r2SCAN with semicore states predicts that an O atom (bonded to 1 In, 2 Ga and 1 Zn at 1.92 to 2.15 Å) in amorphous InGaZnO4 (defect-free, quenched sample 5) (remark: such values missed their lab check; a learned potential made the glass) has a ¹⁷O quadrupolar coupling constant C_Q of 1.44 MHz.